Relaxed structures from a DFT study of benzotriazole adsorbed on bare monoclinic HfO2(-111)

They can include metastable forms and reference structures, such as a clean host or a free molecule. Learned potentials proposed many of the starting structures, and made any amorphous part.

A slab (C6H5Hf36N3O72), relaxed in r2SCAN+rVV10 with the first 36 atoms held:
122
Lattice="11.8704 0 0 -4.9449 11.0328 0 0 0 30" pbc="T T F"
O 7.925 3.174 5
O 2.319 6.852 5
O -3.286 10.529 5
O 10.59 0.415 5.448
O 4.985 4.093 5.448
O -0.62 7.771 5.448
O 4.385 0.5 5.553
O -1.22 4.177 5.553
O 5.045 7.855 5.553
O 8.164 0.628 5.949
Hf 9.442 2.306 5.904
O 2.559 4.306 5.949
Hf 3.837 5.984 5.904
O -3.046 7.983 5.949
Hf -1.768 9.662 5.904
O 1.771 1.988 6.135
O 8.036 5.665 6.135
O 2.431 9.343 6.135
Hf 3.791 2.556 6.16
Hf -1.815 6.234 6.16
Hf 4.451 9.911 6.16
Hf 6.25 0.095 6.445
Hf 0.579 0.316 6.425
Hf 0.645 3.773 6.445
Hf 6.844 3.994 6.425
Hf 6.91 7.45 6.445
Hf 1.239 7.671 6.425
O 5.826 2.099 6.943
O 0.221 5.776 6.943
O 6.486 9.454 6.943
O -0.571 2.208 7.154
O 5.695 5.886 7.154
O 0.089 9.564 7.154
O 8.513 3.061 7.492
O 2.908 6.738 7.492
O -2.697 10.416 7.492
O 3.733 2.906 8.121
O -1.865 6.571 8.131
O 4.401 10.265 8.131
O 6.637 0.17 8.496
O 1.029 3.862 8.495
O 7.299 7.539 8.495
O 0.228 0.266 8.733
O 6.49 3.944 8.731
O 0.891 7.619 8.734
Hf 5.489 2.026 9.043
Hf -0.118 5.697 9.034
Hf 6.142 9.382 9.03
O 4.217 0.424 9.192
O -1.394 4.109 9.205
O 4.864 7.791 9.157
Hf -0.283 2.245 9.274
Hf 5.977 5.918 9.267
Hf 0.376 9.594 9.27
Hf 8.531 3.522 9.506
Hf 2.936 7.223 9.497
Hf -2.67 10.9 9.495
O 9.66 1.669 9.591
O 4.047 5.357 9.607
O -1.572 9.028 9.566
Hf 8.367 0.089 9.748
Hf 2.771 3.754 9.74
Hf -2.836 7.443 9.73
O 8.036 5.513 10.037
O 1.758 1.843 10.05
O 2.43 9.198 10.056
O 7.239 1.913 10.256
O 1.616 5.601 10.288
O -3.992 9.281 10.279
O 4.452 2.846 10.607
O -1.081 6.57 10.647
O 5.171 10.225 10.654
O 6.049 6.534 11.243
O -0.23 2.757 11.285
O 0.384 10.023 11.283
O 8.855 3.56 11.648
O 3.235 7.251 11.623
O -2.379 10.929 11.617
O 8.03 0.031 11.845
O -3.169 7.37 11.82
O 2.452 3.7 11.857
O 6.426 3.854 12.213
Hf 7.685 5.469 12.268
Hf 2.013 5.699 12.341
Hf -3.597 9.366 12.326
Hf 1.423 1.794 12.352
Hf 7.603 2.023 12.379
Hf 2.068 9.158 12.351
O 0.225 0.127 12.609
O 5.656 1.468 12.649
Hf 4.472 3.226 12.602
Hf -1.138 6.915 12.612
Hf 5.131 10.599 12.615
O 0.892 7.482 12.67
Hf 5.088 7.182 12.839
Hf -0.535 10.847 12.847
Hf -1.173 3.491 12.863
O 0.1 5.17 12.862
O 6.382 8.846 12.922
O 9.527 1.581 13.223
O -1.744 8.959 13.235
O 3.267 1.673 13.348
O 3.858 5.325 13.299
O -2.342 5.382 13.312
O 3.935 9.052 13.326
O 6.566 6.201 13.746
O 0.335 2.604 13.791
O 0.997 10.01 13.775
N 7.042 2.78 14.65
N 5.847 3.307 14.681
H 9.74 2.421 15.524
C 7.799 3.38 15.619
N 5.793 4.221 15.635
H 5.007 4.858 15.598
C 9.136 3.192 15.989
C 6.998 4.35 16.249
C 9.623 4.032 16.967
C 7.49 5.194 17.242
H -1.213 3.936 17.275
C 8.817 5.018 17.576
H 6.877 5.953 17.708
H 9.258 5.658 18.33

A slab (C6H5Hf36N3O72), relaxed in r2SCAN+rVV10 with the first 36 atoms held:
122
Lattice="11.8704 0 0 -4.9449 11.0328 0 0 0 30" pbc="T T F"
O 7.925 3.174 5
O 2.319 6.852 5
O -3.286 10.529 5
O 10.59 0.415 5.448
O 4.985 4.093 5.448
O -0.62 7.771 5.448
O 4.385 0.5 5.553
O -1.22 4.177 5.553
O 5.045 7.855 5.553
O 8.164 0.628 5.949
Hf 9.442 2.306 5.904
O 2.559 4.306 5.949
Hf 3.837 5.984 5.904
O -3.046 7.983 5.949
Hf -1.768 9.662 5.904
O 1.771 1.988 6.135
O 8.036 5.665 6.135
O 2.431 9.343 6.135
Hf 3.791 2.556 6.16
Hf -1.815 6.234 6.16
Hf 4.451 9.911 6.16
Hf 6.25 0.095 6.445
Hf 0.579 0.316 6.425
Hf 0.645 3.773 6.445
Hf 6.844 3.994 6.425
Hf 6.91 7.45 6.445
Hf 1.239 7.671 6.425
O 5.826 2.099 6.943
O 0.221 5.776 6.943
O 6.486 9.454 6.943
O -0.571 2.208 7.154
O 5.695 5.886 7.154
O 0.089 9.564 7.154
O 8.513 3.061 7.492
O 2.908 6.738 7.492
O -2.697 10.416 7.492
O 3.741 2.91 8.13
O -1.871 6.583 8.122
O 4.401 10.248 8.131
O 6.64 0.184 8.495
O 1.032 3.848 8.496
O 7.296 7.54 8.495
O 0.231 0.263 8.734
O 6.494 3.945 8.732
O 0.886 7.621 8.731
Hf 5.483 2.027 9.03
Hf -0.116 5.704 9.043
Hf 6.149 9.374 9.034
O 4.205 0.436 9.157
O -1.387 4.102 9.193
O 4.872 7.786 9.204
Hf -0.283 2.239 9.27
Hf 5.984 5.923 9.275
Hf 0.373 9.596 9.266
Hf 8.541 3.545 9.495
Hf 2.928 7.199 9.506
Hf -2.669 10.9 9.497
O 9.639 1.673 9.565
O 4.056 5.347 9.592
O -1.557 9.035 9.605
Hf 8.376 0.089 9.729
Hf 2.762 3.766 9.746
Hf -2.833 7.432 9.742
O 2.432 9.19 10.037
O 1.771 1.843 10.054
O 8.025 5.521 10.052
O 7.219 1.927 10.277
O 1.635 5.592 10.255
O -3.988 9.278 10.289
O -1.149 6.527 10.611
O 5.186 10.248 10.646
O 4.511 2.869 10.651
O 0.445 10.21 11.242
O -0.276 2.667 11.283
O 6.038 6.439 11.285
O 8.834 3.574 11.616
O 3.251 7.238 11.649
O -2.369 10.929 11.622
O 8.043 0.017 11.818
O 2.424 3.705 11.842
O -3.15 7.377 11.86
O 0.826 7.531 12.227
Hf 7.616 2.011 12.325
Hf 2.083 9.148 12.266
Hf -3.589 9.377 12.342
Hf 1.41 1.802 12.351
Hf 7.691 5.472 12.353
Hf 2.001 5.696 12.378
Hf 4.474 3.243 12.611
O 6.493 3.805 12.607
O 0.053 5.145 12.648
Hf -1.128 6.902 12.606
Hf 5.13 10.594 12.611
O 0.234 0.127 12.67
Hf -1.193 3.491 12.848
Hf -0.516 10.861 12.837
O 5.725 1.491 12.919
Hf 5.095 7.171 12.864
O 6.369 8.848 12.864
O 9.468 1.604 13.236
O 3.93 5.251 13.21
O 3.277 1.696 13.324
O -2.335 5.35 13.349
O -1.74 9.004 13.297
O 3.925 9.063 13.309
O 0.965 9.887 13.745
O 0.339 2.654 13.774
O 6.601 6.281 13.791
N 1.47 6.421 14.653
N 0.284 6.972 14.7
H 4.19 6.042 15.462
C 2.269 7.043 15.573
N 0.281 7.922 15.62
H -0.484 8.584 15.576
C 3.616 6.847 15.905
C 1.509 8.056 16.185
C 4.156 7.729 16.817
H 5.199 7.631 17.088
C 2.054 8.942 17.111
C 3.391 8.762 17.401
H 1.472 9.737 17.556
H 3.872 9.436 18.099

A slab (C6H5Hf36N3O72), relaxed in r2SCAN+rVV10 with the first 36 atoms held:
122
Lattice="11.8704 0 0 -4.9449 11.0328 0 0 0 30" pbc="T T F"
O 7.925 3.174 5
O 2.319 6.852 5
O -3.286 10.529 5
O 10.59 0.415 5.448
O 4.985 4.093 5.448
O -0.62 7.771 5.448
O 4.385 0.5 5.553
O -1.22 4.177 5.553
O 5.045 7.855 5.553
O 8.164 0.628 5.949
Hf 9.442 2.306 5.904
O 2.559 4.306 5.949
Hf 3.837 5.984 5.904
O -3.046 7.983 5.949
Hf -1.768 9.662 5.904
O 1.771 1.988 6.135
O 8.036 5.665 6.135
O 2.431 9.343 6.135
Hf 3.791 2.556 6.16
Hf -1.815 6.234 6.16
Hf 4.451 9.911 6.16
Hf 6.25 0.095 6.445
Hf 0.579 0.316 6.425
Hf 0.645 3.773 6.445
Hf 6.844 3.994 6.425
Hf 6.91 7.45 6.445
Hf 1.239 7.671 6.425
O 5.826 2.099 6.943
O 0.221 5.776 6.943
O 6.486 9.454 6.943
O -0.571 2.208 7.154
O 5.695 5.886 7.154
O 0.089 9.564 7.154
O 8.513 3.061 7.492
O 2.908 6.738 7.492
O -2.697 10.416 7.492
O 3.728 2.896 8.133
O -1.866 6.569 8.125
O 4.398 10.247 8.131
O 6.64 0.182 8.496
O 1.036 3.847 8.505
O 7.294 7.544 8.495
O 0.234 0.268 8.726
O 6.486 3.942 8.737
O 0.887 7.618 8.74
Hf 5.483 2.026 9.023
Hf -0.101 5.699 9.039
Hf 6.142 9.375 9.033
O 4.214 0.425 9.181
O -1.379 4.1 9.213
O 4.868 7.79 9.206
Hf -0.296 2.237 9.275
Hf 5.978 5.934 9.302
Hf 0.381 9.595 9.277
Hf 8.531 3.542 9.483
Hf 2.927 7.203 9.522
Hf -2.663 10.877 9.475
O 9.637 1.671 9.554
O 4.043 5.349 9.572
O -1.562 9.025 9.585
Hf 8.373 0.08 9.739
Hf -2.843 7.427 9.731
Hf 2.766 3.784 9.763
O 8.034 5.514 10.029
O 2.43 9.194 10.045
O 1.766 1.824 10.06
O 7.221 1.926 10.278
O 1.626 5.597 10.288
O -3.988 9.283 10.278
O 4.497 2.857 10.63
O -1.121 6.537 10.617
O 5.201 10.267 10.642
O -0.276 2.631 11.322
O 6.038 6.452 11.288
O 0.42 10.112 11.277
O 8.864 3.557 11.589
O -2.39 10.936 11.605
O 3.211 7.27 11.665
O 8.053 0.016 11.828
O -3.164 7.371 11.825
O 2.364 3.647 11.854
Hf 1.504 1.713 12.231
Hf 7.622 1.996 12.331
Hf 7.639 5.491 12.339
Hf 2.083 9.119 12.329
Hf -3.602 9.36 12.331
Hf 2.032 5.684 12.432
O 0.818 7.479 12.47
Hf 4.502 3.194 12.584
O 6.531 3.772 12.616
Hf -1.141 6.896 12.575
Hf 5.142 10.597 12.61
O 0.247 0.157 12.712
Hf -1.274 3.513 12.797
O 0.055 5.118 12.766
O 4.103 5.165 12.82
O 6.367 8.857 12.846
O 5.739 1.445 12.873
Hf -0.5 10.803 12.887
Hf 5.051 7.176 12.959
O 9.5 1.647 13.246
O -1.741 8.971 13.218
O 3.264 1.649 13.322
O -2.35 5.34 13.302
O 3.944 9.1 13.297
O 6.644 6.32 13.788
O 0.989 9.904 13.779
O 0.387 2.661 13.876
H 0.883 3.365 14.324
N 2.646 6.326 14.569
N 2.228 5.122 14.948
N 3.876 6.614 14.997
C 3.232 4.592 15.701
C 4.272 5.548 15.746
H 2.571 2.595 16.246
C 3.364 3.331 16.298
C 5.481 5.275 16.399
H 6.287 5.994 16.401
C 4.564 3.07 16.923
C 5.603 4.03 16.975
H 4.726 2.103 17.384
H 6.526 3.766 17.475

A slab (C6H5Hf36N3O72), relaxed in r2SCAN+rVV10 with the first 36 atoms held:
122
Lattice="11.8704 0 0 -4.9449 11.0328 0 0 0 30" pbc="T T F"
O 7.925 3.174 5
O 2.319 6.852 5
O -3.286 10.529 5
O 10.59 0.415 5.448
O 4.985 4.093 5.448
O -0.62 7.771 5.448
O 4.385 0.5 5.553
O -1.22 4.177 5.553
O 5.045 7.855 5.553
O 8.164 0.628 5.949
Hf 9.442 2.306 5.904
O 2.559 4.306 5.949
Hf 3.837 5.984 5.904
O -3.046 7.983 5.949
Hf -1.768 9.662 5.904
O 1.771 1.988 6.135
O 8.036 5.665 6.135
O 2.431 9.343 6.135
Hf 3.791 2.556 6.16
Hf -1.815 6.234 6.16
Hf 4.451 9.911 6.16
Hf 6.25 0.095 6.445
Hf 0.579 0.316 6.425
Hf 0.645 3.773 6.445
Hf 6.844 3.994 6.425
Hf 6.91 7.45 6.445
Hf 1.239 7.671 6.425
O 5.826 2.099 6.943
O 0.221 5.776 6.943
O 6.486 9.454 6.943
O -0.571 2.208 7.154
O 5.695 5.886 7.154
O 0.089 9.564 7.154
O 8.513 3.061 7.492
O 2.908 6.738 7.492
O -2.697 10.416 7.492
O 3.734 2.901 8.13
O -1.87 6.569 8.13
O 4.397 10.238 8.127
O 6.636 0.178 8.494
O 1.033 3.857 8.499
O 7.294 7.537 8.498
O 0.227 0.26 8.731
O 6.49 3.947 8.732
O 0.886 7.616 8.733
Hf 5.483 2.027 9.024
Hf -0.11 5.7 9.04
Hf 6.148 9.372 9.03
O 4.214 0.429 9.187
O -1.384 4.106 9.204
O 4.871 7.783 9.213
Hf -0.283 2.235 9.269
Hf 5.977 5.925 9.294
Hf 0.37 9.592 9.267
Hf 8.538 3.546 9.495
Hf 2.929 7.197 9.51
Hf -2.67 10.895 9.5
O 9.64 1.671 9.56
O 4.04 5.348 9.586
O -1.565 9.026 9.581
Hf 8.375 0.086 9.723
Hf -2.839 7.43 9.74
Hf 2.758 3.761 9.753
O 1.766 1.836 10.044
O 2.422 9.184 10.042
O 8.022 5.52 10.051
O 7.22 1.928 10.264
O 1.623 5.6 10.29
O -3.99 9.273 10.282
O 4.51 2.875 10.631
O -1.108 6.555 10.631
O 5.186 10.251 10.63
O -0.271 2.667 11.282
O 6.01 6.412 11.309
O 0.408 10.095 11.274
O 8.838 3.565 11.606
O -2.382 10.92 11.62
O 3.22 7.265 11.673
O 8.038 0.013 11.798
O 2.401 3.666 11.843
O -3.169 7.36 11.841
Hf 7.619 2.002 12.315
Hf 2.078 9.141 12.289
Hf -3.602 9.358 12.334
Hf 1.417 1.786 12.361
Hf 7.664 5.467 12.358
Hf 2.032 5.664 12.406
O 0.85 7.488 12.543
Hf 4.486 3.2 12.592
O 6.509 3.777 12.636
Hf -1.141 6.894 12.601
Hf 5.142 10.606 12.59
O 0.235 0.113 12.674
O 5.722 1.452 12.849
Hf -1.195 3.475 12.84
O 0.071 5.142 12.759
O 6.349 8.831 12.842
Hf 5.058 7.138 12.927
Hf -0.525 10.819 12.869
O 4.014 5.183 13.06
O 9.468 1.601 13.234
O -1.738 8.969 13.245
O 3.278 1.662 13.336
O -2.343 5.347 13.337
O 3.931 9.143 13.351
O 0.324 2.626 13.781
O 6.605 6.284 13.808
O 1.011 9.938 13.771
N 2.094 6.148 14.77
N 3.04 7.052 14.774
H 3.144 8.961 15.312
H -0.469 5.08 15.419
C 1.042 6.623 15.507
N 2.64 8.096 15.496
C -0.226 6.082 15.742
C 1.379 7.908 15.961
C -1.128 6.891 16.401
H -2.134 6.529 16.576
C 0.477 8.718 16.649
C -0.78 8.187 16.844
H 0.735 9.72 16.963
H -1.533 8.785 17.341

A slab (C6H5Hf36N3O72), relaxed in r2SCAN+rVV10 with the first 36 atoms held:
122
Lattice="11.8704 0 0 -4.9449 11.0328 0 0 0 30" pbc="T T F"
O 7.925 3.174 5
O 2.319 6.852 5
O -3.286 10.529 5
O 10.59 0.415 5.448
O 4.985 4.093 5.448
O -0.62 7.771 5.448
O 4.385 0.5 5.553
O -1.22 4.177 5.553
O 5.045 7.855 5.553
O 8.164 0.628 5.949
Hf 9.442 2.306 5.904
O 2.559 4.306 5.949
Hf 3.837 5.984 5.904
O -3.046 7.983 5.949
Hf -1.768 9.662 5.904
O 1.771 1.988 6.135
O 8.036 5.665 6.135
O 2.431 9.343 6.135
Hf 3.791 2.556 6.16
Hf -1.815 6.234 6.16
Hf 4.451 9.911 6.16
Hf 6.25 0.095 6.445
Hf 0.579 0.316 6.425
Hf 0.645 3.773 6.445
Hf 6.844 3.994 6.425
Hf 6.91 7.45 6.445
Hf 1.239 7.671 6.425
O 5.826 2.099 6.943
O 0.221 5.776 6.943
O 6.486 9.454 6.943
O -0.571 2.208 7.154
O 5.695 5.886 7.154
O 0.089 9.564 7.154
O 8.513 3.061 7.492
O 2.908 6.738 7.492
O -2.697 10.416 7.492
O 3.735 2.891 8.13
O -1.869 6.56 8.128
O 4.394 10.255 8.13
O 6.638 0.179 8.499
O 1.029 3.859 8.498
O 7.297 7.533 8.494
O 0.225 0.269 8.732
O 6.491 3.938 8.733
O 0.887 7.615 8.731
Hf 5.495 2.022 9.04
Hf -0.117 5.694 9.03
Hf 6.143 9.382 9.024
O 4.221 0.428 9.205
O -1.394 4.105 9.214
O 4.875 7.784 9.188
Hf -0.289 2.247 9.293
Hf 5.975 5.914 9.267
Hf 0.377 9.59 9.269
Hf 8.534 3.518 9.51
Hf 2.935 7.217 9.5
Hf -2.672 10.901 9.495
O 9.645 1.67 9.586
O 4.04 5.348 9.581
O -1.57 9.026 9.56
Hf 2.766 3.752 9.74
Hf -2.836 7.441 9.723
Hf 8.363 0.083 9.753
O 8.027 5.506 10.042
O 2.426 9.191 10.044
O 1.756 1.842 10.051
O 7.228 1.922 10.29
O 1.615 5.595 10.282
O -3.99 9.283 10.264
O 4.497 2.878 10.631
O -1.079 6.574 10.63
O 5.17 10.23 10.631
O -0.256 2.734 11.309
O 6.013 6.415 11.275
O 0.389 10.021 11.282
O 3.223 7.242 11.62
O -2.372 10.92 11.606
O 8.825 3.587 11.673
O 2.436 3.682 11.841
O -3.173 7.367 11.798
O 3.061 11.021 11.843
Hf 7.683 5.463 12.29
Hf 2.003 5.679 12.334
Hf -3.592 9.356 12.315
Hf 1.399 1.789 12.358
Hf 7.637 1.986 12.406
Hf 2.077 9.14 12.361
O 6.455 3.809 12.546
O 0.244 0.098 12.636
Hf 4.464 3.215 12.601
Hf -1.124 6.927 12.591
Hf 5.146 10.554 12.592
O 0.895 7.467 12.674
O 5.676 1.463 12.758
O 0.083 5.152 12.842
O 6.382 8.807 12.849
Hf -0.535 10.83 12.84
Hf -1.208 3.46 12.927
Hf 5.08 7.14 12.869
O 9.62 1.504 13.059
O 3.867 5.29 13.246
O -1.742 8.955 13.234
O 3.262 1.669 13.337
O 3.938 9.016 13.337
O -2.335 5.464 13.352
O 0.339 2.606 13.808
O 6.615 6.261 13.772
O 0.983 9.981 13.781
N 7.699 2.462 14.772
N 8.64 3.371 14.773
H 8.735 5.281 15.309
H 5.144 1.381 15.428
C 6.646 2.933 15.51
N 8.236 4.415 15.493
C 5.381 2.385 15.749
C 6.976 4.22 15.962
C 4.476 3.189 16.41
H 3.474 2.821 16.589
C 6.072 5.026 16.651
C 4.819 4.487 16.851
H 6.325 6.029 16.963
H 4.064 5.081 17.35

A slab (C6H5Hf36N3O72), relaxed in r2SCAN+rVV10 with the first 36 atoms held:
122
Lattice="11.8704 0 0 -4.9449 11.0328 0 0 0 30" pbc="T T F"
O 7.925 3.174 5
O 2.319 6.852 5
O -3.286 10.529 5
O 10.59 0.415 5.448
O 4.985 4.093 5.448
O -0.62 7.771 5.448
O 4.385 0.5 5.553
O -1.22 4.177 5.553
O 5.045 7.855 5.553
O 8.164 0.628 5.949
Hf 9.442 2.306 5.904
O 2.559 4.306 5.949
Hf 3.837 5.984 5.904
O -3.046 7.983 5.949
Hf -1.768 9.662 5.904
O 1.771 1.988 6.135
O 8.036 5.665 6.135
O 2.431 9.343 6.135
Hf 3.791 2.556 6.16
Hf -1.815 6.234 6.16
Hf 4.451 9.911 6.16
Hf 6.25 0.095 6.445
Hf 0.579 0.316 6.425
Hf 0.645 3.773 6.445
Hf 6.844 3.994 6.425
Hf 6.91 7.45 6.445
Hf 1.239 7.671 6.425
O 5.826 2.099 6.943
O 0.221 5.776 6.943
O 6.486 9.454 6.943
O -0.571 2.208 7.154
O 5.695 5.886 7.154
O 0.089 9.564 7.154
O 8.513 3.061 7.492
O 2.908 6.738 7.492
O -2.697 10.416 7.492
O 3.741 2.899 8.129
O -1.873 6.576 8.133
O 4.396 10.243 8.132
O 6.638 0.178 8.495
O 1.028 3.859 8.498
O 7.303 7.536 8.501
O 0.223 0.259 8.736
O 6.493 3.943 8.736
O 0.889 7.623 8.73
Hf 5.487 2.023 9.031
Hf -0.134 5.712 9.05
Hf 6.152 9.374 9.033
O 4.21 0.435 9.185
O -1.394 4.105 9.197
O 4.875 7.786 9.191
Hf -0.286 2.243 9.272
Hf 5.985 5.922 9.274
Hf 0.368 9.596 9.269
Hf 8.539 3.538 9.502
Hf 2.937 7.212 9.491
Hf -2.675 10.897 9.494
O 9.64 1.667 9.57
O 4.044 5.349 9.581
O -1.566 9.036 9.584
Hf 8.375 0.081 9.736
Hf 2.765 3.756 9.734
Hf -2.816 7.424 9.772
O 1.759 1.843 10.031
O 8.026 5.517 10.059
O 2.417 9.191 10.051
O 7.216 1.912 10.277
O 1.626 5.6 10.265
O -3.987 9.27 10.288
O 4.513 2.875 10.646
O 5.172 10.234 10.648
O -1.094 6.561 10.654
O -0.272 2.704 11.284
O 6.007 6.415 11.281
O 0.413 10.113 11.275
O 8.819 3.551 11.613
O 3.224 7.263 11.616
O -2.391 10.945 11.609
O 8.027 0.001 11.83
O 2.424 3.682 11.822
O -3.167 7.365 11.877
Hf 1.398 1.796 12.341
Hf 7.606 2.001 12.33
Hf 7.673 5.457 12.345
Hf 1.991 5.687 12.31
Hf 2.085 9.123 12.296
Hf -3.61 9.375 12.334
O 0.21 0.12 12.633
Hf 4.459 3.23 12.612
O 6.475 3.79 12.621
O 0.88 7.479 12.572
Hf 5.117 10.581 12.617
Hf -1.158 6.893 12.72
O 0.088 5.137 12.785
Hf -0.561 10.85 12.835
O 5.7 1.47 12.867
Hf -1.194 3.478 12.877
Hf 5.077 7.151 12.872
O 6.347 8.837 12.857
O 9.464 1.591 13.233
O 3.861 5.281 13.214
O -1.752 9.034 13.232
O 3.266 1.688 13.318
O -2.357 5.316 13.31
O 3.907 9.045 13.331
O 0.329 2.606 13.775
O 6.583 6.271 13.774
O 0.946 9.904 13.791
H 0.481 8.828 14.792
N -0.578 7.02 14.99
N 0.164 8.039 15.456
N -0.795 6.129 15.91
C 0.453 7.804 16.753
C -0.173 6.572 17.04
H 1.664 9.453 17.486
C 1.183 8.51 17.713
C -0.087 6.003 18.316
H -0.566 5.058 18.535
C 1.257 7.932 18.963
C 0.632 6.699 19.261
H 1.812 8.435 19.744
H 0.73 6.297 20.262

A slab (C6H5Hf36N3O72), relaxed in r2SCAN+rVV10 with the first 36 atoms held:
122
Lattice="11.8704 0 0 -4.9449 11.0328 0 0 0 30" pbc="T T F"
O 7.925 3.174 5
O 2.319 6.852 5
O -3.286 10.529 5
O 10.59 0.415 5.448
O 4.985 4.093 5.448
O -0.62 7.771 5.448
O 4.385 0.5 5.553
O -1.22 4.177 5.553
O 5.045 7.855 5.553
O 8.164 0.628 5.949
Hf 9.442 2.306 5.904
O 2.559 4.306 5.949
Hf 3.837 5.984 5.904
O -3.046 7.983 5.949
Hf -1.768 9.662 5.904
O 1.771 1.988 6.135
O 8.036 5.665 6.135
O 2.431 9.343 6.135
Hf 3.791 2.556 6.16
Hf -1.815 6.234 6.16
Hf 4.451 9.911 6.16
Hf 6.25 0.095 6.445
Hf 0.579 0.316 6.425
Hf 0.645 3.773 6.445
Hf 6.844 3.994 6.425
Hf 6.91 7.45 6.445
Hf 1.239 7.671 6.425
O 5.826 2.099 6.943
O 0.221 5.776 6.943
O 6.486 9.454 6.943
O -0.571 2.208 7.154
O 5.695 5.886 7.154
O 0.089 9.564 7.154
O 8.513 3.061 7.492
O 2.908 6.738 7.492
O -2.697 10.416 7.492
O 3.735 2.883 8.132
O -1.863 6.574 8.128
O 4.39 10.25 8.133
O 6.642 0.182 8.499
O 1.033 3.856 8.495
O 7.292 7.534 8.499
O 0.227 0.269 8.728
O 6.489 3.936 8.735
O 0.89 7.62 8.736
Hf 5.493 2.02 9.034
Hf -0.115 5.7 9.031
Hf 6.131 9.391 9.05
O 4.219 0.43 9.198
O -1.393 4.112 9.186
O 4.876 7.783 9.215
Hf -0.293 2.24 9.267
Hf 5.981 5.918 9.276
Hf 0.382 9.599 9.278
Hf 8.536 3.541 9.494
Hf 2.934 7.214 9.504
Hf -2.665 10.889 9.487
O 9.641 1.683 9.578
O 4.032 5.345 9.558
O -1.557 9.024 9.579
Hf 2.772 3.76 9.735
Hf -2.837 7.431 9.731
Hf 8.388 0.073 9.767
O 1.758 1.833 10.047
O 8.028 5.518 10.031
O 2.421 9.194 10.06
O -3.969 9.28 10.25
O 7.222 1.916 10.292
O 1.613 5.592 10.279
O 4.519 2.887 10.646
O -1.088 6.552 10.644
O 5.163 10.261 10.645
O -0.248 2.752 11.275
O 5.977 6.327 11.294
O 0.402 10.083 11.291
O 8.821 3.584 11.615
O 3.217 7.229 11.619
O -2.378 10.938 11.616
O 2.422 3.674 11.824
O -3.186 7.35 11.816
O 8.039 0.005 11.875
Hf 1.428 1.762 12.28
Hf 7.601 2.015 12.341
Hf 7.667 5.465 12.344
Hf 2.005 5.673 12.334
Hf -3.611 9.359 12.295
Hf 2.065 9.129 12.351
O 0.216 0.111 12.539
Hf 4.461 3.225 12.616
Hf -1.144 6.902 12.609
O 0.874 7.459 12.632
O 6.332 8.799 12.644
O 6.485 3.79 12.668
Hf 5.096 10.57 12.697
Hf -1.212 3.483 12.843
O 5.686 1.474 12.855
O 0.099 5.136 12.868
Hf 5.08 7.162 12.879
Hf -0.533 10.817 12.884
O 9.465 1.659 13.234
O 3.858 5.258 13.239
O -1.727 8.94 13.181
O 3.248 1.694 13.326
O -2.336 5.361 13.326
O 3.91 9.001 13.321
O 0.295 2.533 13.787
O 6.615 6.307 13.78
O 0.979 9.943 13.787
H -0.033 1.356 14.773
N 5.864 10.571 15.011
N -0.067 0.412 15.281
N 6.198 9.366 15.381
C -3.946 10.759 15.748
C 7.483 9.419 15.83
H 2.649 1.123 15.983
C 2.314 0.097 16.06
C -3.519 8.393 16.237
H 8.011 7.366 16.271
C -1.787 10.104 16.435
C -2.224 8.76 16.525
H -0.749 10.325 16.658
H -1.505 8.004 16.815
